β-ZrF4(100) with one added ZrF4 unit, reaction Zr* + 4 F* + 2 N2H4(g) → ZrF4(N2H4)2(g) at the added Zr atom (originally bonded to 6 F), 1.54 nm² cell | ωB97M-V//r2SCAN+rVV10 (remark: not checked against measurements) | overall reaction energy per atom removed -0.14 eV
MgF2 (110), reaction Mg* + 2 F* + Htfac(g) → Mg vacancy + MgF(tfac)(g) + HF(g) (tfac = trifluoroacetylacetonate) at a top Mg atom (originally bonded to 5 F), 1.58 nm² cell | RPBE//r2SCAN+rVV10 (remark: r2SCAN+rVV10 missed its lab check on which materials etch) | overall reaction energy per atom removed 3.70 eV
HfF4(100) + 1 HfF4 unit, reaction Hf* + 4 F* + CO(g) → HfF4(CO)(g) at the added Hf atom (originally bonded to 6 F), 1.52 nm² cell | rev-vdW-DF2//r2SCAN+rVV10 (remark: not checked against measurements) | overall reaction energy per atom removed 1.10 eV
six-coordinated surface site of GaF3(01-12), reaction Ga* + 3 F* + Si(CH3)3(OCH3)(g) → Ga vacancy + GaF2(OCH3)(g) + SiF(CH3)3(g) at a top Ga atom (originally bonded to 6 F), 2.01 nm² cell | r2SCAN+rVV10 (remark: this method missed its lab check on which materials etch) | overall reaction energy per atom removed 4.32 eV